Computed values

* In4Ga2PAs5 (space group C2), Ti substituting for In (next to 3 As and 1 P), 1 in 12: r2SCAN substitution energy -0.01 eV
* In$_{6}$GaTe$_{4}$Se$_{3}$ (space group Cm, No. 8), neutral Se$_{Te}$ (site 2 of 4), 42-atom cell: optB88-vdW density of states within about 0.4 eV of the Fermi level 0.392 states/eV per atom
* yttrium manganese carbide (YMnC$_{2}$) (space group P6$_{3}$/mmc, No. 194), (11-20) face, 6.7 Å film: HISS (remark: doubtful) work function 2.42 eV
* Ge$_{2}$SbSe$_{3}$ (space group P-1, No. 2), neutral Sb$_{i}$, 36-atom cell: rVV10 density of states within about 0.4 eV of the Fermi level 0.203 states/eV per atom
* CsH$_{6}$AsC$_{2}$Se$_{2}$ (space group C2/c, No. 15), neutral V$_{Cs}$, 48-atom cell, from the pure elements: PBEsol formation energy 3.87 eV
* radium strontium bromide (RaSrBr$_{4}$) (space group R-3m, No. 166): HSE06 theoretical widest gap near the Fermi level 5.242 eV, theoretical gap between filled and empty levels 5.242 eV
* MgSc$_{5}$Ni$_{4}$ intermetallic (space group P4/mmm, No. 123), (1 0 1) face, 12.4 Å film: PBEsol surface energy 1.77 J/m2
* VMo$_{7}$ intermetallic (space group P4/mmm, No. 123): BEEF-vdW density of states within about 0.4 eV of the Fermi level 0.577 states/eV per atom